According to hybrid DFT (HSE06), nitrogen incorporated in place of oxygen in an amorphous In-Zn-O network (In-to-Zn ratio of 1 to 2) (at an O site originally bonded to Zn at 2.02 Å, Zn at 2.04 Å, In at 2.09 Å, In at 2.16 Å) (remark: a learned potential made the glass; not checked against measurements, and a related check on crystals missed; the RPA puts such levels lower in energy; one site in one model) has a (1+/1-) level's depth below the conduction band minimum of 0.43 eV.

At the transition-state theory on HSE06-D3(BJ)//r2SCAN+rVV10 level, the reaction MoOF4 → MoOF3* + F* on amorphous Ta$_{2}$O$_{5}$ film surface with an areal OH density of 4.7/nm² (1.27 nm² cell, gas at 10 Pa) (remark: r2SCAN+rVV10 missed its lab check on sticking probabilities; includes a surface proton's move; one patch of a glass that a learned potential made; the product can fall back, so it assumes a further step that takes 1 s; the slab has a lower form; with estimated vibrations) shows a log10 of the site-normalized net reaction rate in s⁻¹ at 150 °C, with competing channels neglected of -7.5, a log10 of the site-normalized net reaction rate in s⁻¹ at 250 °C, with competing channels neglected of -6.0, a log10 of the site-normalized net reaction rate in s⁻¹ at 350 °C, with competing channels neglected of -5.2 and a log10 of the site-normalized net reaction rate in s⁻¹ at 450 °C, with competing channels neglected of -6.1.

According to optB88-vdW//rev-vdW-DF2, ScI₃* + AlCl₂* → AlCl₂I* + ScI₂* on Al₃Sc(111) (Al/Sc termination) (remark: the same calculation in rev-vdW-DF2 missed its lab check; the barrier may be too low, as DFT didn't follow the whole path; a lower minimum lies just before the saddle; the top lies below the separated reactants or products) has a ΔE‡ from the separately adsorbed reactants of 0.48 eV.

At the B2GP-PLYP-D3(BJ)//ωB97X-D3(BJ) level, gaseous CrBr2 (name: chromium dibromide) (remark: not checked against measurements) shows a vertical ionization energy of 9.95 eV, a vertical electron affinity of 2.45 eV, an EA (adiabatic) of 2.80 eV and an anion vertical detachment energy of 2.91 eV.